When the Sc-Ir-Ag compound Sc5IrAg4 in P4/mmm, #123 is calculated with r2SCAN (remark: metallic, and in good metals electrons carry most of the heat), the bulk-to-shear modulus ratio is 3.26, the compressional wave velocity is 4.39 km s⁻¹, the shear-wave speed cs is 2.05 km s⁻¹, the average acoustic velocity is 2.31 km s⁻¹, the θD is 257 K and the glass limit of κ_lat is 0.66 W/m-K.